{"formula": "amorphous TiSi2O6", "case": "one Ar atom", "xc": "PBE0-D3(BJ) on r2SCAN+rVV10 geometries", "remark": "not checked against measurements; a learned potential made the glass", "barrier to permeation (highest point of the easiest path through the glass, relative to the free gas, median over 5 cells) [eV]": 1.43}
{"formula": "amorphous Zr2Al2O7 network", "case": "one Ar atom", "xc": "PBE0-D3(BJ) on r2SCAN+rVV10 geometries", "remark": "not checked against measurements; a learned potential made the glass; in some cells a lower path may be missing, or one of the path's saddles is unconfirmed, so the barrier may be too low", "barrier to permeation (highest point of the easiest path through the glass, relative to the free gas, median over 5 cells) [eV]": 5.40, "barrier to diffusion (highest point of the easiest path through the glass, relative to the lowest site, median over 5 cells) [eV]": 4.02}